Calculated properties

According to PBEsol, NSc2Sn [R-3m, no. 166] has a minimum optical phonon frequency ω_min at the Γ point (imaginary modes negative) of 98.18 cm⁻¹, a phonon-limited in-plane resistivity ρab at room temperature of 9.818 uOhm cm, a c-axis resistivity due to electron-phonon scattering at room temperature of 48.00 uOhm cm, an electron-phonon coupling parameter of 0.178 and an electron mean free path at room temperature of 14.92 nm.
At the AM05 level, Cd3STe2 [Imm2] (-2% biaxial strain in the (001) plane) shows a minimum optical phonon frequency ω_min at the Γ point (imaginary modes negative) of 30.68 cm⁻¹.
According to PBEsol, Al3InP3Sb [Pmm2, no. 25] (+3% biaxial strain in the (001) plane, other dimensions held) has a minimum optical phonon frequency ω_min at the Γ point (imaginary modes negative) of 63.83 cm⁻¹.
At the PBEsol level, Ba2CaS4Sr [P2/m, no. 10] (+1.5% uniaxial strain along [100]) shows a minimum optical phonon frequency ω_min at the Γ point (imaginary modes negative) of 68.39 cm⁻¹.
According to r2SCAN, InLuO3 [P21/m, no. 11] has a minimum optical phonon frequency ω_min at the Γ point (imaginary modes negative) of 67.17 cm⁻¹, a direction-averaged optical dielectric constant of 3.699 and a static refractive index n(0) averaged over directions of 1.923.
According to r2SCAN, Pt3Sn2Sr [P6/mmm, no. 191] has a minimum optical phonon frequency ω_min at the Γ point (imaginary modes negative) of -36.96 cm⁻¹.
At the r2SCAN level, Al2As3Ga [Immm, no. 71] shows a minimum optical phonon frequency ω_min at the Γ point (imaginary modes negative) of 68.46 cm⁻¹.
At the r²SCAN+D3(BJ)-ATM level, BrK2O6Y [Fm-3m, no. 225] shows a minimum optical phonon frequency ω_min at the Γ point (imaginary modes negative) of 136.4 cm⁻¹, a direction-averaged optical dielectric constant of 3.814, a static refractive index n(0) averaged over directions of 1.953 and a signed birefringence (nε − nω) of 0.000.
According to PET-OMat-S (machine-learned potential), A15 IrV3 [Pm-3n, no. 223] (+1.5% shear strain between [001] and [110]) has a minimum optical phonon frequency ω_min at the Γ point (imaginary modes negative) of 130.2 cm⁻¹.
At the r2SCAN level, AgCsPo [P4/nmm, no. 129] (+3% biaxial strain in the (001) plane) shows a minimum optical phonon frequency ω_min at the Γ point (imaginary modes negative) of 23.64 cm⁻¹.
At the rVV10 level, SSeSn2Te2 [P3m1, no. 156] (-1% biaxial strain in the (0001) plane) (remark: doubtful: it relaxed to a cell whose proportions differ from the given one's by over 8%) shows a minimum optical phonon frequency ω_min at the Γ point (imaginary modes negative) of 23.17 cm⁻¹.
According to PBEsol, IrAg2Co3 [P2/m] has a minimum optical phonon frequency ω_min at the Γ point (imaginary modes negative) of 48.81 cm⁻¹.
At the HSE06 level, FeRuTaZn [F-43m, no. 216] (remark: doubtful: the result may have an error that comes from the set-up or the analysis) shows a minimum optical phonon frequency ω_min at the Γ point (imaginary modes negative) of -189.3 cm⁻¹.
At the r2SCAN level, AlBNP [Pmm2, no. 25] shows a minimum optical phonon frequency ω_min at the Γ point (imaginary modes negative) of 274.3 cm⁻¹.
According to SG4, BC8 Si (+3% uniaxial strain along [001], other dimensions held) (remark: doubtful: differences from other cells or methods may come from unequal k-meshes, smearings or other settings) has a minimum optical phonon frequency ω_min at the Γ point (imaginary modes negative) of 144.0 cm⁻¹.
According to HSE12, AsSbSr4 [P4/mmm, no. 123] has a minimum optical phonon frequency ω_min at the Γ point (imaginary modes negative) of 57.86 cm⁻¹.
At the rVV10 level, InS3Si [P-31m, no. 162] (+1% biaxial strain in the (0001) plane, other dimensions held) shows a minimum optical phonon frequency ω_min at the Γ point (imaginary modes negative) of 44.87 cm⁻¹.
According to MACE-MPA-0 (machine-learned potential), PdTi5 [Cmmm, no. 65] has a minimum optical phonon frequency ω_min at the Γ point (imaginary modes negative) of 61.64 cm⁻¹.
According to r2SCAN, Cd2O6SbY [R3, no. 146] has a minimum optical phonon frequency ω_min at the Γ point (imaginary modes negative) of 89.42 cm⁻¹.
According to MACE-MPA-0 (machine-learned potential), CdMgTe2 [R3m, no. 160] has a minimum optical phonon frequency ω_min at the Γ point (imaginary modes negative) of 30.82 cm⁻¹.
According to optB88-vdW, ZrCuAl2 [P4/mmm] has a minimum optical phonon frequency ω_min at the Γ point (imaginary modes negative) of 112.5 cm⁻¹.
According to HSE06, AlZr2 [P63/mmc, no. 194] (on the lattice of Ti2Al) has a minimum optical phonon frequency ω_min at the Γ point (imaginary modes negative) of 124.5 cm⁻¹.
At the r2SCAN level, L12 Cu3Pd [Pm-3m, no. 221] (at 3 GPa) shows a minimum optical phonon frequency ω_min at the Γ point (imaginary modes negative) of 152.8 cm⁻¹.
At the r2SCAN level, AlGa2NO7 [Cm, no. 8] shows a minimum optical phonon frequency ω_min at the Γ point (imaginary modes negative) of -118.6 cm⁻¹, a direction-averaged optical dielectric constant of 3.173 and a static refractive index n(0) averaged over directions of 1.781.